DFT results

[r2SCAN+D3(BJ)] Au2Br3Cl (Pm): V/N = 28.0 Å³/atom
[GGA-PBEsol] ZrRuNiZn (F-43m): elastic Debye temperature θ_D = 340.5 K
[MS-B86bl] Hf6C2O (P-31m): mean density of states in a window of roughly ±0.4 eV centred on E_F = 0.707 states/eV per atom
[r2SCAN+SOC] YZr₃Al₈ (R3m): V/N = 18.2 Å³/atom
[LDA] rock-salt SnSe (Fm-3m), +1.2% uniaxial strain along [110]: min. optical phonon freq. at Γ (imag. as negative) = 28.90 1/cm
[PET-OMat-S+D3(BJ) (machine-learned potential)] YHgNS (R-3m) (remark: doubtful: the cell is unstable against strain in DFT): bulk modulus K = 47 GPa
[HSE] NaCaLuH₆ (P-6), at 10 GPa: V/N = 9.4 Å³/atom
[HSE06+BSE] K₂BaMo₂O₈ (R-3m), uniaxial [1-100] strain of +1%: lowest direct exciton binding energy = 2.630 eV, energy of the lowest optically active exciton = 3.718 eV, index of refraction at 589 nm (excitons included) = 1.841
[GGA-PBEsol] NbNi₂Al (P6₃/mmc) (remark: doubtful): resistivity ρ at 300 K = 62.3 uOhm cm
[r²SCAN] GeO₂ (germanium dioxide) (I-4): min. optical phonon freq. at Γ (imag. as negative) = 15.15 1/cm
[GGA-PBEsol] CsLiHgTe₂ (Cmme): bulk modulus K = 15 GPa
[LDA] Zr₂ScAl₉ (P-3m1): formation energy = -0.50 eV/atom